r2SCAN run on LaVMn₂ in P4/nmm, no. 129 finished: density = 6.32 g/cc, formation energy ΔE_cp relative to the most competing phases = 39 meV per atom, cohesive energy E_c = 3.85 eV per atom, D(E_F) = 0.69 per eV per atom